We ran transition-state theory on HSE06-D3(BJ)//r²SCAN+rVV10 on the reaction Hf(NMe2)4 → HfC8H24N4(H)* (in which the surface's O-H bond parts, with what it took from the surface in brackets; Hf(NMe2)4 = tetrakis(dimethylamido)hafnium) at a full inhibitor layer of hexamethyldisilazane (bound by SiMe3(NHSiMe3) + H* → SiC3H9* + SiC3H11N; 2.5 per nm²), less one molecule per cell, on non-crystalline HfO2 with 6.7 surface OH groups per square nanometer (surface cell area 1.19 nm², p = 10 Pa) (remark: not checked against measurements; a product has no bond to the surface, and might desorb; one patch of a glass that a learned potential made; the product can fall back, so it assumes a further step that takes 1 s; with estimated vibrations) and found that its log10 of the net rate per site in s⁻¹, ignoring competing reactions (150 °C) is -9.1, its log10 of the net rate per site in s⁻¹, ignoring competing reactions (250 °C) is -11.4 and its log10 of the net rate per site in s⁻¹, ignoring competing reactions (350 °C) is -12.9.
When an O atom (bonded to 3 Ga; 2.45 Å from the defect) at interstitial H (charge +1; as a hydroxyl; nearest metals Ga at 2.4 Å, Ga at 2.7 Å, In at 2.7 Å, Zn at 2.8 Å and Ga at 2.9 Å) in amorphous indium gallium zinc oxide with an atomic ratio of In:Ga:Zn = 2:3:1 is calculated with LAK on r²SCAN geometries (remark: such values missed their lab check; a learned potential made the glass), the quadrupole coupling C_Q of ¹⁷O is 5.04 MHz.
We ran r²SCAN+rVV10 on the etch step (*Si)GeI3 + HF(g) → *SiH + GeI3F(g) (HF breaking the last Ge-Si back bond) on mono-H-terminated Si(111), one H per top-layer Si (A = 1.15 nm² per surface cell) (remark: not checked against measurements) and found that its adsorption energy before reaction (negative if bound) is -0.27 eV, its reaction energy (from the separated reactants to the separated products) is 0.16 eV, its reaction energy (from the separated reactants to the adsorbed products, before desorption) is -0.16 eV and its desorption energy of the gaseous product is 0.32 eV.
We ran a collision-limit estimate on ωB97M(2)//PBE0-D3(BJ) on the gas-phase reaction AlH2(OMe) → AlH2 + OMe (remark: not checked against measurements) and found that its log10 of an upper bound on the high-pressure rate constant in s⁻¹ (200 °C) is -35.6, its log10 of an upper bound on the high-pressure rate constant in s⁻¹ (300 °C) is -26.2 and its log10 of an upper bound on the high-pressure rate constant in s⁻¹ (400 °C) is -19.7.
We ran r²SCAN+rVV10 on the reaction O-H* + SiMe3Cl + H2O → O-SiMe3* + HCl + H2O (first ligand exchange) on α-cristobalite SiO2(101) with 4.9 single silanols per nm² (1.63 nm² cell) (remark: this method missed its lab check on barriers) and found that its activation barrier (from the adsorbed state) is 1.16 eV, its transition-state energy (relative to the separated reactants) is -0.15 eV and its reverse barrier (from an intermediate) is 1.14 eV.
When AlLu in Pbcm, No. 57 (r²SCAN geometry, c < a < b setting) is calculated with HSE, the mean Fermi velocity is 3.65 ×10⁵ m/s.
We ran r²SCAN on InP:Bi (F-43m, N_Bi = 3.1×10²⁰ cm⁻³, 1.56% of P sites) (neutral dopant repeated periodically, cell clamped at the dopant-free r2SCAN+rVV10 lattice, SO coupling ignored) (remark: not checked against measurements) and found that its theoretical band gap of the undoped host is 1.076 eV and its theoretical gap between the doped cell's filled and empty bands (at the sampled k-points) is 1.006 eV.
When the reaction CH3* → CH3(g) (desorption of a radical) at a surface As atom on otherwise clean GaAs(001)-c(4×4)β (a neighbouring As bears nothing, the dimer is the middle one of its block, 1.28 nm² cell) is calculated with rev-vdW-DF2//r²SCAN+rVV10 (remark: not checked against measurements), the desorption energy is 1.34 eV.
When N on O's site with added F near the interface of amorphous SiO2 on amorphous InGaZnO4 (model 2) (1.5 Å into the a-InGaZnO4 from interface 1) is calculated with HISS (remark: one site in one model; a metastable level in HSE06; includes a wider rearrangement of the stack; the same calculation in HSE06 missed its lab check), the transition level above valence band of amorphous InGaZnO4 (+2/+1) is 2.01 eV and the transition level above valence band of amorphous InGaZnO4 (+1/0) is 1.67 eV.
We ran RPBE on an unsaturated bond on a Si atom bonded to three O atoms, close to the interface of SiO2 on Si(110) (4.3 Å into the amorphous SiO2 from interface 2, total charge 0, reaction: Si• + H2 → Si-H + H) (remark: one path at one site in one model; the products have a lower arrangement; the same calculation in HSE06 missed its lab check) and found that its energy of the final state relative to the neutral dangling bond alone and H2 in the gas is 0.93 eV.
When an ordered monolayer of the phosphonic acid C4H11O3P (R-PO(OH)2 → RPO3H* + ½ H2, R = butyl) on W(110) (clean surface) (4.72 × 10¹⁴ molecules/cm², 1 per cell) is calculated with rev-vdW-DF2 (remark: not checked against measurements), the reaction energy per molecule (from the uncoated surface and the gas, negative if favourable) is -3.10 eV, the reaction energy per area (from the uncoated surface and the gas, negative if favourable) is -14.6 eV/nm² and the work function of the uncoated surface is 5.09 eV.
When gaseous PCl2 (name: phosphorus dichloride) is calculated with ωB97M-V//ωB97X-D3(BJ), the P 3p share of the extra electron's orbital in the relaxed anion is 83 %, the Cl 3p share of the extra electron's orbital in the relaxed anion is 15 % and the root-mean-square radius of the extra electron's orbital in the relaxed anion is 1.7 Å.
We ran rev-vdW-DF2//r²SCAN+rVV10 on the reaction Al (adatom) + Si (top layer) → Al (top layer) + Si (adatom) (incorporation of an adatom) on bare Si(001)-(2×1) surface, biaxial strain +3.0% (lateral cell area of 2.51 nm²) (remark: not checked against measurements; a bare dimer is flat rather than buckled in some state; includes a rearrangement of the surface; on this stretched face a flat dimer may be lower) and found that its incorporation energy (negative if favourable) is 0.00 eV.
When a Ti interstitial (Ti_{i}) in GaSb-I is calculated with DD-RSH-CAM (remark: a lower state may be missing; a further charge may be stable; this method missed its lab check), the lowest stable charge is 0.00 e.
We ran RPBE on a single Co adatom on Co(0001) with 25% of the surface-layer atoms replaced by Sn (remark: not checked against measurements; the added element's arrangement is assumed) and found that its hopping diffusion barrier in the easiest direction is 0.604 eV and its barrier for exchange with a surface atom is 1.167 eV.
When the reaction Ru(EtCp)(NC4H4) → Ru(NC4H4)* + EtCp* (Ru(EtCp)(NC4H4) = (ethylcyclopentadienyl)(pyrrolyl)ruthenium) on Cu2O(100) with 5.6 bridging OH per 100 Å² (model for the native oxide on copper) (surface cell area 1.43 nm², p = 10 Pa) is calculated with transition-state theory on optB88-vdW//r²SCAN+rVV10 (remark: r2SCAN+rVV10 missed its lab check on sticking probabilities; with estimated vibrations), the log10 of the rate constant of the reaction from the adsorbed state in s⁻¹ (250 °C) is -19.9.
When the gas-phase dissociative ionization e⁻ + AlHCl2 → AlCl2⁺ + H + 2 e⁻ is calculated with ωB97M-V//ωB97X-D3(BJ) (remark: not checked against measurements), the thermochemical threshold energy at 0 K is 11.35 eV.
We ran PBEsol on HSE06 geometries on a pair made of substitutional Al on the Ga site and the Ga vacancy (Al_{Ga}–V_{Ga}) in GaInO4Zn in P2/m, No. 10 (Ga and Zn ordered in rows, charge -2, spin 1/2, about Cs symmetry, nucleus: Al with 5 O at 1.81 to 1.91 Å, part of the defect, 1.83 Å from the atom with the most spin) (remark: the isotropic part lacks core polarization) and found that its isotropic ²⁷Al hyperfine coupling a is -23.0 MHz and its axial ²⁷Al hyperfine coupling b (A∥ = a + 2b) is 0.47 MHz.
We ran PBEsol (partly with r²SCAN force constants) + T-matrix and Boltzmann transport on Cu on In's site in zinc-blende InP in F-43m (charge -2, no free-carrier scattering, 1e20 defects/cm³) (remark: the same calculation in r2SCAN missed its lab check on dopants that give free carriers; the defect's scattering is probably a little low; the change in the bonds probably reaches beyond the atoms calculated) and found that its reduction of the lattice thermal conductivity at 300 K is 39 % and its added thermal resistivity at 300 K is 12 m K/kW.
When the band of the antisymmetric N-H stretch of hydrogen-bonded NH2 bonded to Hf and Si (one mode per cell) at the reacting site after the step N-H* + Hf(OMe)4 → N-Hf(OMe)3* + MeOH on β-Si3N4(0001) with 6.0 NH2 and 6.0 NH per nm² (1.5 nm² cell) is calculated with rev-vdW-DF2 (remark: the product may have lower forms), the mean length of the stretching bonds is 1.027 Å.
When the reaction NH3* + Br* → NH2* + HBr* on Mo/N-terminated β-Mo2N(001) is calculated with r²SCAN+rVV10//rev-vdW-DF2 (remark: not checked against measurements; the program warned about an electronic state), the reaction energy (each species adsorbed separately) is 2.08 eV.
When a Si atom (in C4H12NSi; bonded to 2 C and N, and to N of the surface) of reacted SiMe3(NMe2) (split into C4H12NSi (on Al and N) and CH3 (on Al)) on pristine AlN(10-10) (surface coverage 1.08 nm⁻²) is calculated with r²SCAN ΔSCF on r²SCAN+rVV10 geometries (remark: its lab check passed, but had no case like this; other products may be lower), the core-level Si 2p3/2 binding energy (from the vacuum level of the adsorbate-free surface, calibrated to one measured line) is 106.30 eV.
When the reaction Al(N(CH3)2)2(Cp)* → Al(N(CH3)2)(Cp)* + N(CH3)2* on Al/Rh-terminated RhAl(110) is calculated with optB88-vdW//rev-vdW-DF2 (remark: this method puts whole depositions too far uphill), the reaction energy (each species adsorbed separately) is -0.18 eV.
We ran rev-vdW-DF2 on adsorbed SiH3I on Si-terminated NbSi2(10-12) (remark: this method missed its lab check; some starts fell apart, so it may be short-lived) and found that its adsorption energy (negative if bound) is -0.51 eV and its formation energy (against SiH4(g), HI(g) and H2(g)) is -1.17 eV.